DFT results

1. a-SiO2 with an OH site density of 4.1 sites/nm², reaction O-H* + HfCp2Cl2 → O-Hf(C5H5)2Cl* + HCl (HfCp2Cl2 = dichlorobis(cyclopentadienyl)hafnium) at a full inhibitor layer of bis(dimethylamino)dimethylsilane (bound by SiMe2(NMe2)2 + H* → SiC4H12N* + C2H7N; 2.1 per nm²), supercell area 1.45 nm², p_gas = 10 Pa: transition-state theory on optB88-vdW//r2SCAN+rVV10 (remark: not checked against measurements; an unconfirmed saddle; one patch of a glass that a learned potential made; the slab has a lower form; with estimated vibrations) Arrhenius activation energy of the surface reaction starting from the adsorbed state at 250 °C 1.74 eV, log k (base 10, k in s⁻¹) for the surface reaction from the adsorbed state at 250 °C -6.2, log kb (base 10, backward reaction, s⁻¹) at 250 °C 11.2, log10 of the reactive sticking probability at 250 °C -13.7
2. a-Al2O3 with an OH site density of 7.2 sites/nm², reaction [CH3S]* + MoO2Cl2 → Cl* + [CH3S]MoO2Cl at a full inhibitor layer of methanethiol (bound by MeSH + OH* → CH3S* + H2O; 4.5 per nm²), less one molecule per cell,, supercell area 1.11 nm², p_gas = 10 Pa: transition-state theory on rev-vdW-DF2//r2SCAN+rVV10 (remark: not checked against measurements; one patch of a glass that a learned potential made; the slab has a lower form; with estimated vibrations) Arrhenius activation energy of the surface reaction starting from the adsorbed state at 400 °C 1.05 eV, log k (base 10, k in s⁻¹) for the surface reaction from the adsorbed state at 400 °C 5.9, log kb (base 10, backward reaction, s⁻¹) at 400 °C 7.1, log10 of the reactive sticking probability at 400 °C -4.2